Simulation summary

1. TaNbPd (space group P4/nmm), neutral vacant Ta site (Va<sub>Ta</sub>), 24-atom host supercell, chemical potentials taken from the elemental phases: GGA-PBEsol ΔE<sub>f</sub> 3.11 eV
2. FeNi6Ge (space group P4/mmm), neutral Ge vacancy, 32-atom cell, from the pure elements: GGA-PBEsol ΔE<sub>f</sub> 2.85 eV
3. Ca<sub>2</sub>MgPt<sub>4</sub>Si<sub>3</sub> (space group P-4m2), neutral Si on the Pt site (Si<sub>Pt</sub>) (site 2 of 3), 30-atom host supercell, chemical potentials taken from the elemental phases: MS-B86bl ΔE<sub>f</sub> 1.71 eV
4. Ta<sub>4</sub>VN<sub>5</sub> (space group P-6m2), neutral B interstitial defect (B<sub>i</sub>), 40-atom host supercell, chemical potentials taken from the elemental phases: r²SCAN+D3(BJ) ΔE<sub>f</sub> 4.30 eV
5. ScIn<sub>2</sub>AlN<sub>4</sub> (space group P3m1), neutral Sc on the In site (Sc<sub>In</sub>) (site 1 of 2), 32-atom host supercell, chemical potentials taken from the elemental phases: HSE06 (remark: doubtful: it includes the strain energy of another functional's geometry) ΔE<sub>f</sub> -3.71 eV
6. MgLaCu (space group P-62m), neutral La vacancy, 27-atom cell, from the pure elements: PET-OMat-S (machine-learned potential) ΔE<sub>f</sub> 2.11 eV
7. In<sub>7</sub>GaP<sub>8</sub> (space group Fmm2), neutral P on the In site (P<sub>In</sub>) (site 1 of 3), 32-atom host supercell, chemical potentials taken from the elemental phases: r²SCAN ΔE<sub>f</sub> 2.75 eV
8. MgLa<sub>2</sub>Si<sub>2</sub> (space group P4/mbm), neutral vacant Mg site (Va<sub>Mg</sub>), 30-atom host supercell, chemical potentials taken from the elemental phases: GGA-PBEsol ΔE<sub>f</sub> 1.86 eV